r²SCAN gives NaPrRuH6 [F-43m] a near-Fermi-level density of states (DOS, window half-width ≈ 0.2 eV) of 0.902 states/eV per atom, a spin polarisation of the electronic states near the Fermi level of 100 % and a max. atomic spin moment m_s of 1.883 Bohr magnetons.

GGA-PBEsol predicts that MnCo4Ni [P2/m, No. 10] (in the MnCo4Pd lattice) has a near-Fermi-level density of states (DOS, window half-width ≈ 0.2 eV) of 0.997 states/eV per atom, a spin polarisation of the electronic states near the Fermi level of -48.40 % and a max. atomic spin moment m_s of 3.100 Bohr magnetons.

SOGGA predicts that Ca2Ag2AlSn3 [Cm, No. 8] (under an applied pressure of 0.5 GPa) has a near-Fermi-level density of states (DOS, window half-width ≈ 0.2 eV) of 0.389 states/eV per atom.

LDA (VWN) predicts that TiCo [Pm-3m, No. 221] ((110)-plane biaxial strain: +2%, cell clamped out of plane) has a near-Fermi-level density of states (DOS, window half-width ≈ 0.2 eV) of 1.382 states/eV per atom, an average Fermi velocity of 3.147 10⁵ m/s, a spin polarisation of the electronic states near the Fermi level of -3.32 % and a max. atomic spin moment m_s of 0.259 Bohr magnetons.

r²SCAN predicts that Ti2Pd3NiGe3 [Amm2] (-2.25% biaxial strain in the (001) plane, other dimensions held) has a near-Fermi-level density of states (DOS, window half-width ≈ 0.2 eV) of 0.829 states/eV per atom, an E_strain of 18.72 meV/atom and a half-trace of the in-plane stress tensor (compression negative) of -9.082 GPa.

BEEF-vdW gives Au3Sn [Pmmn, No. 59] a near-Fermi-level density of states (DOS, window half-width ≈ 0.2 eV) of 0.251 states/eV per atom.

r²SCAN+rVV10 gives InAl2C [P63/mmc, No. 194] (under an applied pressure of 6 GPa) a near-Fermi-level density of states (DOS, window half-width ≈ 0.2 eV) of 0.117 states/eV per atom.

TPSS predicts that V4AuAlGe2 [P-6m2, No. 187] has a near-Fermi-level density of states (DOS, window half-width ≈ 0.2 eV) of 1.032 states/eV per atom.

BEEF-vdW predicts that Ti2WAl2 [C2/m, No. 12] (under an applied pressure of 5 GPa) has a near-Fermi-level density of states (DOS, window half-width ≈ 0.2 eV) of 0.709 states/eV per atom.

r²SCAN predicts that Ir2CuAl4 [R-3m, No. 166] ((0001) biaxial strain, ε = +1%) has a near-Fermi-level density of states (DOS, window half-width ≈ 0.2 eV) of 0.223 states/eV per atom, an E_strain of 3.270 meV/atom and a half-trace of the in-plane stress tensor (compression negative) of 3.626 GPa.

HISS predicts that CaPt4Ag [F-43m, No. 216] (remark: doubtful) has a near-Fermi-level density of states (DOS, window half-width ≈ 0.2 eV) of 0.400 states/eV per atom.

GGA-PBEsol predicts that Fe5NiSi2 [P-4m2] has a near-Fermi-level density of states (DOS, window half-width ≈ 0.2 eV) of 0.630 states/eV per atom, a spin polarisation of the electronic states near the Fermi level of 3.81 %, a max. atomic spin moment m_s of 2.497 Bohr magnetons, an E_MCA (positive: easy axis, negative: easy plane) of 0.024 meV/atom, a K_u of 0.361 MJ/m³ and an atomic orbital magnetic moment (most magnetic element) of 0.033 Bohr magnetons.

vdW-DF predicts that La3Li2Sn2 [Immm, No. 71] has a near-Fermi-level density of states (DOS, window half-width ≈ 0.2 eV) of 0.996 states/eV per atom.

HSE06 predicts that YB6 [Pm-3m] (-1% biaxial strain in the (110) plane) has a near-Fermi-level density of states (DOS, window half-width ≈ 0.2 eV) of 0.104 states/eV per atom.

optB86b-vdW+U predicts that CrF3 [Pm-3m, No. 221] has a near-Fermi-level density of states (DOS, window half-width ≈ 0.2 eV) of 0.701 states/eV per atom, an average Fermi velocity of 1.697 10⁵ m/s, a spin polarisation of the electronic states near the Fermi level of 93.75 % and a max. atomic spin moment m_s of 3.443 Bohr magnetons. As measured, CrF3 (rhombohedral VF3 type, R-3c) has an ordered moment of 3 μB (for Cr, neutron diffraction).

rev-vdW-DF2 predicts that HfSnS3Se [Cm, No. 8] has a near-Fermi-level density of states (DOS, window half-width ≈ 0.2 eV) of 0.171 states/eV per atom.

HSE06 predicts that Ag7Cu [P4/mmm, No. 123] has a near-Fermi-level density of states (DOS, window half-width ≈ 0.2 eV) of 0.229 states/eV per atom.

GGA-PBEsol gives ordered Ba0.5Sr0.5MgIn3 [C222, No. 21] ((001)-plane biaxial strain: -4.5%, cell clamped out of plane) a near-Fermi-level density of states (DOS, window half-width ≈ 0.2 eV) of 0.298 states/eV per atom, an E_strain of 41.76 meV/atom and a half-trace of the in-plane stress tensor (compression negative) of -6.035 GPa.

HSE06 gives TaPt [Pmma, No. 51] a near-Fermi-level density of states (DOS, window half-width ≈ 0.2 eV) of 0.617 states/eV per atom and an average Fermi velocity of 4.500 10⁵ m/s.

GGA-PBEsol predicts that Pt7Ge [Fm-3m, No. 225] has a near-Fermi-level density of states (DOS, window half-width ≈ 0.2 eV) of 1.075 states/eV per atom.

TASK predicts that ordered SrPt2Sn0.5Ge0.5Si [P-4m2, No. 115] (under an applied pressure of 4 GPa) has a near-Fermi-level density of states (DOS, window half-width ≈ 0.2 eV) of 0.347 states/eV per atom.

GGA-PBEsol predicts that CoPtSi4 [P4/mmm, No. 123] has a near-Fermi-level density of states (DOS, window half-width ≈ 0.2 eV) of 0.204 states/eV per atom.

r²SCAN gives Pt4Co4Al [I4/mmm, No. 139] a near-Fermi-level density of states (DOS, window half-width ≈ 0.2 eV) of 0.535 states/eV per atom, a spin polarisation of the electronic states near the Fermi level of -51.71 %, a G_VRH of 90.89 GPa, an E_VRH of 238.0 GPa, an elastic tensor component C11 of 344.8 GPa and an elastic tensor component C12 of 100.2 GPa.

r²SCAN predicts that Ti3Ag3Ni2 [R-3m, No. 166] has a near-Fermi-level density of states (DOS, window half-width ≈ 0.2 eV) of 1.037 states/eV per atom.